According to DFT (r2SCAN), S in place of Si at the coincident-lattice interface between the Si-terminated (111) face of NiSi₂ and the N-terminated (111) face of TiN (substituting for Si 2.0 Å from the interface plane, one solute atom per 0.88 nm², matched at 7:12 surface cells, rotated by 10.9°, TiN strained by -2.8% and -2.8%) (remark: not checked against measurements; an idealized interface, with no sites tried inside the TiN) has an E_seg vs. substitutional solute in bulk NiSi₂ (E_seg < 0: segregation favored) of -1.29 eV.
According to DFT (r2SCAN), Mn substituting for Si at the Σ5 (310)[001] symmetric tilt grain boundary in fluorite NiSi₂ (substituting for Si 1.1 Å from the boundary plane, one solute atom per 0.92 nm²) (remark: not checked against measurements) has an E_seg vs. substitutional solute in bulk NiSi₂ (E_seg < 0: segregation favored) of 0.40 eV.